{"formula": "Y2Ni4GeAs3", "sg": "P-4m2, tetragonal", "xc": "HSE", "formation energy from the elements [eV/atom]": -0.90}
{"formula": "Y2ScAg3S6", "sg": "P31m, trigonal", "xc": "SevenNet-0+D3(BJ) (machine-learned potential)", "formation energy from the elements [eV/atom]": -1.38}